DFT results

bond scission of adsorbed CH₃CO that gives CH₂CO* and H* on ruthenium (101̄5)
functional: r2SCAN+rVV10//rev-vdW-DF2
remark: the same calculation in rev-vdW-DF2 missed its lab check
energy barrier for the surface reaction from the adsorbed initial state: 0.32 eV

MoSi₂ in I4/mmm, no. 139, silver diffusion by exchange with a vacancy, substitutional on the Si site, paired with a Si vacancy, chemical potentials limited by the elemental phases or spontaneous vacancy formation, competing compounds neglected
functional: PBEsol on r2SCAN geometries
remark: the same calculation in r2SCAN missed its lab check; may not be converged with the cell's size; diffusion in real samples may be far faster
Ea for diffusion, equilibrium cv, Mo-rich: 2.68 eV
Ea for diffusion, equilibrium cv, Si-rich: 3.58 eV

α-cristobalite SiO2(101) with 4.9 F per nm², etch step (*O)2SiF2 + H2O(g) → (*O)SiF2(OH) + *OH (H2O breaking the Si-O back bond; once the site has reacted with 1 HF), 1.63 nm² cell
functional: RPBE//r2SCAN+rVV10
remark: r2SCAN+rVV10 missed its lab check on barriers; a lower path may exist
energy barrier from the adsorbed reactants to the transition state: 1.26 eV
barrier height relative to the separated reactants: 1.35 eV
backward activation energy Ea,b: 0.96 eV
overall energy barrier (largest rise from any state to a later one): 1.35 eV

dissociation of adsorbed RuH₂(PF₃)₄ into adsorbed RuH₂(PF₃)₃ and adsorbed PF₃ on the Ru/Si-terminated (110) surface of CsCl-type RuSi
functional: harmonic transition-state theory on optB88-vdW//rev-vdW-DF2
remark: the same calculation in rev-vdW-DF2 missed its lab check on barriers
log10 of the rate constant of the forward reaction in s⁻¹ at 200 °C: 11.3
log10 of the rate constant of the forward reaction in s⁻¹ at 300 °C: 11.7
log10 of the rate constant of the forward reaction in s⁻¹ at 400 °C: 11.9
log₁₀(k_−1/s⁻¹), reverse step, per site with θ = 1 for each reacting adsorbate, T = 300 °C: -6.9
log10 of the reaction probability per gas-surface collision at 300 °C: 0.0

gaseous Mo(iPrCp)2, name: bis(isopropylcyclopentadienyl)molybdenum
functional: ωB97M-V//ωB97X-D3(BJ)
remark: not checked against measurements
EA_v: 0.36 eV
EA (adiabatic): 0.51 eV
first VDE of the corresponding monoanion: 0.63 eV

wurtzite CoO(0001) with 5.7 bridging OH per nm² (a model of cobalt's native oxide) versus amorphous SiO2 with 4.1 OH per nm², initial uptake of MoCl5 after the inhibitor acetylacetone (enol) (100 Pa; a full layer wherever it stays), P_prec = 10 Pa
functional: transition-state theory on r2SCAN+rVV10 (no better than guessing on published processes)
remark: this method missed its lab check on sticking probabilities; first steps on ideal surfaces, not a film's selectivity; one patch of a glass that a learned potential made; the slab has a lower form; this approach missed its lab check on selectivity; uptake on SiO2 may be too low; uptake on oxidised Co may be too high
log₁₀(r(oxidised Co)/r(SiO₂)), T = 250 °C: 1.0
log₁₀(r(oxidised Co)/r(SiO₂)), T = 400 °C: 1.8

Nb,N-codoped t-ZrO₂ (P42/nmc) with 6.25% Nb on the cation sublattice and 3.12% N on the anion sublattice, zero external stress, random alloy modelled by one Zr₃₀Nb₂O₆₂N₂ SQS
functional: DFT-PBEsol
remark: the same calculation in r2SCAN+rVV10 missed its lab check
direction-averaged clamped-strain static permittivity: 53.3
smallest principal value of εr^S (static): 20.3
intermediate principal clamped static permittivity ε^S: 65.1
largest principal static dielectric constant at fixed strain: 74.5

HfCl4 adsorbed on bare Co(0001), coverage 1.19 per nm², intact
functional: rev-vdW-DF2
remark: the same calculation in r2SCAN+rVV10 missed its lab check
adsorption energy E_ads (negative = exothermic): -1.90 eV

β-Si₃N₄(0001) surface with 6.0 NH₂/nm² and 6.0 NH/nm², reaction N-H* + Ti(NMe2)4 → N-Ti(NMe2)3* + HNMe2 (first ligand exchange), periodic surface cell, 1.50 nm²
functional: RPBE//r2SCAN+rVV10
remark: not checked against measurements
E_ads before reaction (negative = bound): 0.59 eV
reaction energy ΔE, separated reactants → separated products: 0.66 eV
reaction energy ΔE, separated reactants → separated products, at the most favorable site found: 0.72 eV
energy change from separated reactants to products still adsorbed on the surface: 2.21 eV

wurtzite Al₀.₈₃Sc₀.₁₇N with charge-compensating vacancies on 2.08% of cation sites and 2.08% of N sites, 0 GPa, one Al₃₉Sc₈N₄₇ quasirandom supercell, lowest of the unconstrained ferroelectric switching paths found, 48 formula units
functional: HSE06 on r2SCAN+rVV10 geometries
calculated band-gap energy (at the transition state): 2.22 eV

a-Ga₂O₃, Ga atom (neighbours O at 1.86, 1.87, 1.95 and 2.17 Å; H at 1.57 Å; nearest metal Ga at 2.85 Å; 1.58 Å from the defect) at interstitial H (charge -1; as H on metal; nearest metals Ga at 1.6 Å, Ga at 2.8 Å, Ga at 2.9 Å, Ga at 3.0 Å and Ga at 3.2 Å)
functional: r2SCAN ΔSCF
remark: not checked against measurements; a learned potential made the glass; usually not the lowest form at this charge; without the cell's charged background, about 0.2 eV higher per unit of positive charge
Ga 2p BE shift vs. mean Ga BE of the defect-free film: -0.60 eV

wurtzite ZnO in P63mc, Sn on Zn's site, charge +1, spin 1/2, about C3v symmetry, nucleus: O with 1 Sn at 2.02 Å and 3 Zn at 2.04 Å, 2.02 Å from the atom with the most spin, mean of 4 alike
functional: PBEsol on HSE06 geometries
remark: probably depends on the cell's size
¹⁷O isotropic hyperfine coupling constant: -82.0 MHz
anisotropic part b of the ¹⁷O hyperfine interaction (A∥ = a_iso + 2b): -5.79 MHz
electric quadrupole interaction constant eQV_zz/h of O-17: -2.97 MHz
site spin magnetisation (Voronoi-cell integration): 0.051 electrons